Computed values

Task: estimate the HSE06 result for substitutional Br on the O site in α-quartz silicon dioxide (Δμ$_i$ = 0 for all elements, relative to the elemental phases) (remark: not checked against measurements).
Answer: defect formation energy at mid-gap 5.27 eV, ground-state defect charge for E$_F$ − E$_V$ = E$_g$/2 1 e, formation energy (charge +1, Fermi level at VBM) 1.36 eV and formation energy (charge -1, Fermi level at VBM) 12.25 eV

Q: What does PBE0-D3(BJ)/SMD//B3LYP-D4 give for the aqueous cleavage of the Si-Si bond of Si(SiH3)2(OH)-SiH3 (a cluster model of silicon) by HF with HCl (3 further explicit waters, etchant at 1 mol/L, its parts already together, associative path) (remark: this method missed its lab check)?
A: The largest free energy barrier at 25 °C measured from the reactants or any preceding minimum is 122.1 kJ mol⁻¹ and the log10 of the reaction rate per bond in 1/s from the Eyring equation at 25 °C with the preassociated etchant complex at 1 M is -8.6.

Q: What does LDA on PBEsol geometries give for randomly distributed substitutional H on N sites in hafnium mononitride (HfN) [Fm$\bar{3}$m] (c = 5.8/100 per lattice site, or 12% relative to N sites only)?
A: The density of states at the Fermi level is 0.30 states/(eV atom).

Task: estimate the LC-ωPBE-D3(BJ)/SMD//B3LYP-D4 with no outer waters and a literature proton hydration energy result for the aqueous half-reaction [Co(NH3)(H2O)5]³⁺ + e⁻ ⇌ [Co(NH3)(H2O)5]²⁺ (remark: the same calculation in ωB97M-V/SMD missed its lab check; the method's mean absolute error on like measurements is 0.44 V).
Answer: standard redox potential (vs. SHE) 2.30 V

Q: What does HSE06 on r2SCAN+rVV10 geometries give for rock-salt Al$_{0.75}$Sc$_{0.25}$N with 12.5% of the cations replaced by Mg and 4.17% of the N atoms removed for charge neutrality (fully relaxed, single Al$_{30}$Sc$_{12}$Mg$_6$N$_{46}$ SQS) (remark: not checked against measurements)?
A: The highest occupied level relative to that of the wurtzite phase, aligned at the anions is 0.76 eV and the CBM offset from the wurtzite phase with alignment at the anions is 0.25 eV.

Task: estimate the rev-vdW-DF2 result for F in place of one Si atom 0.4 Å below the Si-terminated TaSi2(10-12) surface (F relaxes off the site) (remark: this method missed its lab check on pure metals).
Answer: substitution energy of F for Si (F referenced to gas-phase HF minus ½ H$_2$, Si to solid Si) -0.77 eV and E$_{seg}$ (vs. equivalent site 4.2 Å deep, negative when this site is preferred) -3.72 eV

Task: estimate the rev-vdW-DF2 result for the surface reaction CHCCHCCH_ads → CHCCHCC_ads + H_ads on IrAl(110), Al/Ir termination (remark: a much lower path may exist).
Answer: length of the breaking C-H bond in the transition state 1.38 angstrom, ν$_{imag}$ of the transition state (magnitude, slab frozen) 407 1/cm, net Bader charge of the adsorbate at the transition state -1.35 e and ZPE correction to E$_a$,fwd -0.16 eV

Q: What does transition-state theory on HSE06-D3(BJ)//r2SCAN+rVV10 give for the reaction Hf(NMe2)4 → HfC8H24N4(H)* (in which the surface's O-H bond parts, with what it took from the surface in brackets; Hf(NMe2)4 = tetrakis(dimethylamido)hafnium) at a full inhibitor layer of trichloro(propyl)silane (bound by Si(nPr)Cl3 + H* → SiC3H7Cl2* + HCl; 2.5 per nm²) on a-HfO$_2$ with an OH site density of 6.7 sites/nm² (at a gas pressure of 10 Pa, in a 1.19 nm² simulation cell) (remark: not checked against measurements; one patch of a glass that a learned potential made; with estimated vibrations)?
A: The Arrhenius activation energy of the reaction from the adsorbed state at 250 °C is 0.54 eV, the lg(k/s⁻¹) for the reaction starting from the adsorbed state, 250 °C is 4.3 and the log10(r$_{fwd}$ / s⁻¹) per site at 250 °C, reverse reaction neglected is -3.9.

Task: estimate the a collision-limit estimate on ωB97M(2)//PBE0-D3(BJ) result for the gas-phase reaction GeH2(PMe3) → GeH2 + PMe3 (remark: not checked against measurements).
Answer: log10(k∞,max/s⁻¹) at 200 °C 1.4, log10(k∞,max/s⁻¹) at 300 °C 4.1 and log10(k∞,max/s⁻¹) at 400 °C 6.0

Q: What does rev-vdW-DF2//r2SCAN+rVV10 give for the reaction C2H3O2* + H2O → AcOH + OH* at a full inhibitor layer of acetic acid (bound by AcOH + OH* → C2H3O2* + H2O; 5.6 per nm²) on Cu$_2$O(100) with bridging OH at an areal density of 5.6/nm², standing in for copper's native oxide (1.43 nm² surface unit cell) (remark: r2SCAN+rVV10 missed its lab check on layers' densities and losses; the reference surface relaxed to a lower form)?
A: The reaction energy from the separated reactants to the adsorbed products is -0.51 eV, the energy of the separated products relative to the separated reactants is 0.19 eV and the E$_{des}$ of the gaseous product is 0.70 eV.

Task: estimate the TASK on r2SCAN geometries result for 3C-SiC (space group F-43m) with 0.926% of the C atoms replaced by In (4.5×10²⁰ cm⁻³) (periodic dopants in charge state q = 0, undoped lattice parameters from r2SCAN, w/o SOC) (remark: not checked against measurements).
Answer: ΔE on doping of the lowest split CBM level (minority spin) -0.088 eV, spectral weight of the lowest minority-spin CBM-derived level 32 %, doping-induced shift of the second-lowest level of the split conduction band edge (minority spin) 0.053 eV and minority-spin spectral weight of the second-lowest level of the split conduction band edge 65 %

Q: What does ωB97M-V/C-PCM//B3LYP-D4 with no outer waters give for the aqueous equilibrium [MoOF3(OH)(H2O)] + HF ⇌ [MoOF4(H2O)] + H2O (remark: not checked against measurements, and ωB97M-V/SMD's mean absolute error on binding constants is 8.1 log units)?
A: The base-10 logarithm of the equilibrium constant at 25 °C is 0.8.

Q: What does RPBE give for an Re adatom on Re(0001) (remark: the same calculation in r2SCAN+rVV10 missed its lab check on barriers)?
A: The lowest hopping diffusion barrier is 0.490 eV.

Task: estimate the optB88-vdW//rev-vdW-DF2 result for the elementary step CH$_2$CH* + O* → C$_2$H$_2$* + OH* on Ru(10$\bar{1}$1) (remark: the same calculation in rev-vdW-DF2 missed its lab check).
Answer: energy barrier measured from the isolated adsorbed reactants 0.97 eV

Task: estimate the transition-state theory on CCSD(T)//PBE0-D3(BJ) result for the gas-phase reaction In(OEt)3 → InH(OEt)2 + MeCHO (remark: not checked against measurements).
Answer: log10 of the high-pressure-limit unimolecular rate constant k∞ in s⁻¹ at 200 °C -1.5, log10 of the high-pressure-limit unimolecular rate constant k∞ in s⁻¹ at 300 °C 1.1 and log10 of the high-pressure-limit unimolecular rate constant k∞ in s⁻¹ at 400 °C 3.0

Task: estimate the r2SCAN ΔSCF on r2SCAN+rVV10 geometries result for a surface Pt atom (bonded to 9 Pt, and to O of the adsorbate; 0.1 Å above the adsorbate-free surface's top heavy atom; one of 3 alike) beside the adsorbed product of the step MoO2Cl2 → MoOCl2* + O* on clean Pt(111) (adsorbed at a surface density of 0.94 × 10¹⁴ per cm²) (remark: its lab check passed, but had no case like this; the program warned about the relaxation's electronic state; the product may have lower forms).
Answer: binding energy E$_b$ of the platinum 4f7/2 level with respect to the Fermi energy after calibration to one experimental line 71.29 eV, Pt 4f7/2 binding energy shift relative to the substrate peak 0.23 eV, initial-state contribution to the substrate-referenced platinum 4f7/2 binding-energy shift 0.08 eV and final-state relaxation term in BE(Pt 4f7/2) − BE(substrate Pt 4f7/2) 0.15 eV

Q: What does ωB97M-V//ωB97X-D3(BJ) give for the gas-phase dissociative electron attachment e⁻ + WO(NH2)2 → W(NH2)2 + O⁻ (remark: not checked against measurements; a ground state's spin is unsure)?
A: The thermodynamic energy threshold E$_{thr}$ at 0 K is 6.53 eV.

Q: What does harmonic transition-state theory on rev-vdW-DF2 give for Si$_2$* dissociation to 2 Si* on Mo(110) (remark: this method missed its lab check on barriers; the saddle is mainly another motion than the bond's breaking)?
A: The log10 k$_f$(200 °C) in s⁻¹ is 5.4, the log10 k$_f$(300 °C) in s⁻¹ is 6.7, the log10 k$_f$(400 °C) in s⁻¹ is 7.6 and the lg(k$_{rev}$/s⁻¹) at 300 °C, site-normalised, unit coverages is 7.3.

Q: What does rev-vdW-DF2//r2SCAN+rVV10 give for the reaction RuCpEt(CO)2 → Ru(C5H5)(CO)2* + Et* (RuCpEt(CO)2 = dicarbonyl(cyclopentadienyl)(ethyl)ruthenium) on bare C54 TiSi$_2$(001) surface (1.57 nm² surface unit cell) (remark: r2SCAN+rVV10 missed its lab check on barriers; a higher saddle may lie on the way; the slab has a lower form)?
A: The ΔE$_{TS}$ (vs. separated reactants) is -1.39 eV.

Task: estimate the LAK + Landauer transport result for the Σ17 (530)[001] symmetric tilt grain boundary in bcc W (remark: the same calculation in r2SCAN missed its lab check).
Answer: RA product 1.77 fΩ m², mean probability of electron backscattering at the interface 56.6 % and Landauer–Büttiker conductance per unit area 0.3188 ×10¹⁵ S/m²

Q: What does ωB97M-V//ωB97X-D3(BJ) give for the gas-phase ion-pair formation e⁻ + Rh(C5Me5) → Rh⁻ + C5Me5⁺ + e⁻ (remark: not checked against measurements; an atom's spin-orbit lowering may be too small)?
A: The thermodynamic energy threshold E$_{thr}$ at 0 K is 8.89 eV.

Task: estimate the HSE06-D3(BJ)//r2SCAN+rVV10 result for the reaction PH2* → PH* + H* (decomposition of an adsorbed fragment; the group's H moves to a surface C atom that is bonded to its site) at two bonded surface atoms (Si-PH2 and bare C) on 4H-SiC(11$\bar{2}$0), otherwise H-terminated (surface cell area 1.07 nm²) (remark: not checked against measurements).
Answer: net energy change on reaction, ΔE -0.90 eV

Q: What does HSE06 give for W-substitutional Mn in freestanding ML 2H-WSe$_2$ (remark: a hybrid suits the metal reservoir poorly; a lower bound, as the guest's own compounds aren't counted; not checked against measurements)?
A: The uncharged-defect formation energy (W-rich, μ_Mn from bulk α-Mn) is 2.01 eV and the uncharged-defect formation energy (Se-rich, μ_Mn from bulk α-Mn) is 0.07 eV.

Task: estimate the r²SCAN result for substitutional Si on the Ga site complexed with an interstitial H atom in wurtzite gallium(III) nitride [P6$_3$mc] (charge 0, Cs symmetry, local vibrational mode: the 9th highest of 11, in a phonon gap) (remark: its lab check passed, but had no case like this).
Answer: harmonic wavenumber ν̃ 409 1/cm and harmonic wavenumber for ²⁸Si → ³⁰Si isotopic substitution at the Si atom of the defect 403 1/cm

Task: estimate the rev-vdW-DF2 result for hexafluoroacetylacetone (enol) adsorbed on bare NiSi(010), in the setting Pnma, whose b is the shortest axis (coverage 0.89 per nm², intact) (remark: not checked against measurements; may include a relaxation of the slab itself; the thin slab distorts; the surface is metastable, as it has a lower form).
Answer: electronic adsorption energy ΔE$_{ads}$, exothermic negative -2.57 eV

Q: What does r2SCAN + harmonic transition-state theory give for a Si dangling bond (backed by three Si, a model of the Pb1 centre) near the interface of SiO$_2$ on Si(001), model 3 (1.0 Å into the Si from interface 1, total charge 0, reaction: Si• + H2 → Si-H + H) (remark: one path at one site in one model; only H's modes are counted; no tunnelling; the same calculation in HSE06 missed its lab check)?
A: The hydrogen/deuterium rate ratio of the forward reaction at 125 °C is 4.3, the hydrogen/deuterium rate ratio of the forward reaction at 400 °C is 2.7, the k$_H$/k$_D$ for the reverse reaction at 125 °C is 1.5 and the k$_H$/k$_D$ for the reverse reaction at 400 °C is 1.5.

Q: What does transition-state theory on r2SCAN+rVV10 give for the reaction N-H* + HfCp(NMe2)3 → N-Hf(C5H5)(NMe2)2* + HNMe2 (HfCp(NMe2)3 = (cyclopentadienyl)tris(dimethylamido)hafnium) at a full inhibitor layer of butanal (bound by butanal → C4H8O*; 0.9 per nm²) on amorphous Si$_3$N$_4$ surface with 4.3 NH$_2$ nm⁻² and 4.3 NH nm⁻² (at a gas pressure of 10 Pa, in a 1.16 nm² simulation cell) (remark: not checked against measurements; its edge-sharing tetrahedra may be unusually reactive; one patch of a glass that a learned potential made; the slab has a lower form; with estimated vibrations)?
A: The Arrhenius activation energy of the reaction from the adsorbed state at 250 °C is 0.70 eV, the log10 of the frequency factor for reaction of the adsorbed molecule in s⁻¹ at 250 °C is 11.1, the lg(k/s⁻¹) for the reaction starting from the adsorbed state, 250 °C is 4.3, the common logarithm of the rate coefficient for the reverse process (per second) at 250 °C is 9.5 and the log10 of the reaction probability per surface collision at 250 °C is -4.6.

Q: What does LAK on r2SCAN geometries give for an O atom (bonded to 4 In at 2.12 to 2.27 Å) in a-In-Zn-O (cation ratio In:Zn = 2:1) (quenched structure 1, no defects) (remark: such values missed their lab check; a learned potential made the glass)?
A: The ¹⁷O quadrupole coupling C_Q (eQV_zz/h) is 1.75 MHz.

Task: estimate the ωB97X-D3(BJ) result for the transition state of the gas-phase reaction HfCpCl3 + Si(OH)(OSiH3)3 → Hf(OSi(OSiH3)3)Cl3 + CpH (singlet path; second reactant: a molecular model of a lone silanol; surface modeled: silica) (remark: another of the model's groups binds in the highest saddle, which may lie too low).
Answer: incipient H–C bond distance 1.40 angstrom and MBO of the forming H–C bond 0.48

Q: What does r²SCAN give for an O atom (bonded to 2 In and 1 Ga; 2.67 Å from the defect) at interstitial H (charge -1; as H on metal; nearest metals In at 1.9 Å, In at 1.9 Å, Ga at 3.2 Å, Ga at 3.2 Å and Zn at 3.3 Å) in amorphous InGaZnO$_4$ with a low mass density of 4.75 g cm⁻³ (remark: not checked against measurements; a learned potential made the glass; usually not the lowest form at this charge; includes a lasting rearrangement of the glass; without the cell's charged background, about 0.2 eV higher per unit of positive charge; with the core hole its sign may differ)?
A: The ΔE$_B$(O 1s, initial state) with respect to the pristine-film O average is -0.21 eV and the defect-induced initial-state shift in the O 1s binding energy of the same atom is -0.02 eV.

Q: What does LDA on PBEsol geometries give for randomly placed Si vacancies in V3Si [Pm-3n] (6.2 per 100 lattice sites, or 25% of the Si sites) (remark: many defects may have changed form on relaxing)?
A: The density of states at the Fermi level is 1.2 states/(eV atom).

Task: estimate the r²SCAN result for (Ga, Nb) co-doped monoclinic Hf$_{0.5}$Zr$_{0.5}$O$_2$ (P21/c) with 12.5% Ga and 12.5% Nb on the cation sites (fully relaxed, single Hf$_{12}$Zr$_{12}$Ga$_4$Nb$_4$O$_{64}$ SQS) (remark: not checked against measurements).
Answer: average high-frequency dielectric constant ε$_∞$ 4.85